## unsupported 4-cation-layer HfO₂ (101) slab cleaved from the tetragonal P42/nmc phase, indexed with a = 3.6 Å, b = 3.6 Å, c = 5.2 Å, no adsorbates
r²SCAN+rVV10 results
remark: not checked against measurements; the k-mesh can miss a band edge
ionisation energy (mean of both faces): 7.17 eV
electron affinity (mean of both faces): 2.38 eV
calculated band gap (counting any surface states): 4.79 eV

## free-standing (010) slab of polar orthorhombic (Pca21) ZrO₂ with 2 cation layers, polar axis [001], H₂O-covered surfaces (2 H₂O/27 Å² each)
r²SCAN+rVV10 results
remark: not checked against measurements; sensitive to the arrangement of H; the k-mesh can miss a band edge
ionisation energy (mean of both faces): 7.23 eV
electron affinity (mean of both faces): 2.13 eV
calculated band gap (counting any surface states): 5.10 eV

## free-standing (110) slab of polar orthorhombic (Pca21) Hf₀.₅Zr₀.₅O₂ with 8 cation layers, polar axis c, Hf and Zr in alternate planes, in-plane lattice relaxed, with areas as cut, bare
HSE06 on r²SCAN+rVV10 geometries results
remark: not checked against measurements; the k-mesh can miss a band edge
ionisation energy (mean of both faces): 6.62 eV
electron affinity (mean of both faces): 1.46 eV
calculated band gap (counting any surface states): 5.15 eV